{"compound": "Yb2AgAuIn4", "space_group": "Amm2", "system": "-3% uniaxial strain along [010]", "method": "r2SCAN", "unit-cell parameter a [Å]": 7.656, "cell parameter along the b axis [Å]": 4.463, "lattice parameter c [Å]": 10.88, "ρ_calc [g/cc]": 9.922, "avg. NN distance rNN [Å]": 2.904, "distance from silver to the closest atom in its first coordination shell [Å]": 2.828}
{"compound": "Ga2NP", "space_group": "Pmma", "method": "r2SCAN+D3(BJ)", "remark": "doubtful: the cells may differ in a second way, such as a distortion that only some of them made, so their differences needn't come from the stated change", "ρ_calc [g/cc]": 4.919, "unit-cell parameter a [Å]": 5.462}
{"compound": "CoIr3", "space_group": "I4/mmm, #139", "method": "r2SCAN", "remark": "doubtful", "M_orb for the most magnetic atomic species [Bohr magnetons]": 0.038}
{"compound": "γ-cesium lead triiodide", "system": "(001) in-plane biaxial strain of +0.75%", "method": "r2SCAN", "energy relative to the unstrained structure [meV atom⁻¹]": 0.303, "mean in-plane normal stress in the tension-positive convention [GPa]": 0.159}
{"compound": "AgHgPS4", "space_group": "I-4", "method": "PET-MAD-S 1.6+D3(BJ) (machine-learned potential)", "remark": "without LO-TO splitting", "top zone-centre optical mode [cm⁻¹]": 517}
{"compound": "Ca2Si3O8", "space_group": "C2/m, #12", "method": "PBEsol", "optical transition energy (median) [eV]": 11.79}
{"compound": "Ti2RuNiBi2", "space_group": "I-42d", "system": "on the lattice of Zr2RuNiBi2", "method": "HSE06", "single-crystal elastic constant C33 [GPa]": 153.4, "single-crystal elastic constant C44 [GPa]": 37.55, "ν (Hill average)": 0.299, "vL (polycrystal) [km s⁻¹]": 3.961, "polycrystalline shear wave velocity [km s⁻¹]": 2.122, "elastic Debye temperature θD [K]": 256.6}
{"compound": "NpSO5", "system": "free-standing 2D crystal", "method": "SOGGA", "remark": "doubtful", "work function Φ [eV]": 6.17}
{"compound": "Si2H2Cl4", "space_group": "P21/c", "method": "r2SCAN+D3(BJ)", "E_f [eV per atom]": -0.90}
{"compound": "GeO2", "space_group": "P21/c", "method": "PBEsol", "remark": "doubtful", "hole effective mass (harmonic mean over directions) [m_e]": 2.679}
{"compound": "CoPt5", "space_group": "P4/mmm", "method": "PBEsol+DMFT", "maximum PM-phase persistent d-shell moment [Bohr magnetons]": 1.365, "largest instantaneous d-electron local moment [Bohr magnetons]": 1.817, "quasi-particle mass in units of the bare band mass": 1.943}
{"compound": "Pt2RhCoAl4", "space_group": "Cmmm, #65", "method": "SG4", "N(E) within ~0.2 eV of EF [states/eV per atom]": 0.315}
{"compound": "CaH2Se2", "space_group": "P-3m1", "method": "r2SCAN", "calculated smallest valence-to-conduction band gap at the same k-point [eV]": 3.662}
{"compound": "KSnBi", "space_group": "P63mc, #186", "method": "LDA", "bulk modulus B0 [GPa]": 24}
{"compound": "Ag2AsOF5", "space_group": "Imm2, #44", "method": "PBEsol+D3", "remark": "doubtful: it includes the strain energy of another functional's geometry", "E_f [eV per atom]": -1.36}
{"compound": "ZrCoGe2", "space_group": "P4/nmm, #129", "method": "r2SCAN", "reflectivity at 589 nm [%]": 54.09, "refractive index at a wavelength of 589 nm": 2.896, "optical constant k at λ = 589 nm": 3.171, "refractive index at a wavelength of 193 nm": 1.644, "optical constant k at λ = 193 nm": 2.340}